DFT results

According to r2SCAN, Ca4H6BrCl in C2/m has an average distance d_avg from Br to the 14 nearest atoms of 3.187 Å and an average distance d_avg from Cl to the 14 nearest atoms of 3.162 Å.